Computed values

[the study of a defect (r²SCAN, against HSE06's band edges)] rhombohedral AlLaO₆SrTi [R3, no. 146], vacancy on the O sublattice (V_O): formation energy of V_O at midgap in the O-poor limit = -0.90 eV
[the study of a defect (r²SCAN, against HSE06's band edges)] monoclinic Ac₂O₅Ti [P2₁/c, no. 14], vacancy on the O sublattice (V_O): formation energy of V_O at midgap in the O-poor limit = -1.40 eV
[the study of a defect (r²SCAN, against HSE06's band edges)] wolframite-type O₄ScTa [P2/c, no. 13], vacancy on the O sublattice (V_O): formation energy of V_O at midgap in the O-poor limit = 0.19 eV
[the study of a defect (r²SCAN, against HSE06's band edges)] CsRb2Cu3(AsO4)2 [R-3m], O vacancy: formation energy of V_O at midgap in the O-poor limit = 0.37 eV
[the study of a defect (r²SCAN, against HSE06's band edges)] tetragonal BeO₄Zn₃ [I-42m, no. 121], vacancy on the O sublattice (V_O): formation energy of V_O at midgap in the O-poor limit = 0.68 eV
[the study of a defect (r²SCAN, against HSE06's band edges)] La5Y3O12 [I212121], O vacancy: formation energy of V_O at midgap in the O-poor limit = -1.71 eV
[the study of a defect (r²SCAN, against HSE06's band edges)] orthorhombic O₆Sn₂Ti [Pbcn, no. 60], vacancy on the O sublattice (V_O): formation energy of V_O at midgap in the O-poor limit = 0.45 eV
[the study of a defect (r²SCAN, against HSE06's band edges)] monoclinic Ga₄O₁₂Sn₃ [C2/m, no. 12], vacancy on the O sublattice (V_O): formation energy of V_O at midgap in the O-poor limit = -0.45 eV
[the study of a defect (r²SCAN, against HSE06's band edges)] orthorhombic BaO₆SrZr₂ [Pmc2₁, no. 26], vacancy on the O sublattice (V_O): formation energy of V_O at midgap in the O-poor limit = -2.18 eV
[the study of a defect (r²SCAN, against HSE06's band edges)] monoclinic O₁₁Y₂Zr₄ [Cm, no. 8], vacancy on the O sublattice (V_O): formation energy of V_O at midgap in the O-poor limit = -1.72 eV
[the study of a defect (r²SCAN, against HSE06's band edges)] rhombohedral AlO₆Y₃ [R-3, no. 148], vacancy on the O sublattice (V_O): formation energy of V_O at midgap in the O-poor limit = 0.33 eV
[the study of a defect (r²SCAN, against HSE06's band edges)] tetragonal HfO₄Zr [I-4m2, no. 119], vacancy on the O sublattice (V_O): formation energy of V_O at midgap in the O-poor limit = -0.88 eV
[the study of a defect (r²SCAN, against HSE06's band edges)] Ca4Al6O13 [I-43m], O vacancy: formation energy of V_O at midgap in the O-poor limit = -0.43 eV
[the study of a defect (r²SCAN, against HSE06's band edges)] Ruddlesden-Popper Al₂La₂O₇Sr, vacancy on the O sublattice (V_O): formation energy of V_O at midgap in the O-poor limit = -1.91 eV
[the study of a defect (r²SCAN, against HSE06's band edges)] LaTa5O14 [Pmma], O vacancy: formation energy of V_O at midgap in the O-poor limit = -2.71 eV
[the study of a defect (r²SCAN, against HSE06's band edges)] pyrochlore La₂O₇Sn₂, vacancy on the O sublattice (V_O): formation energy of V_O at midgap in the O-poor limit = 0.39 eV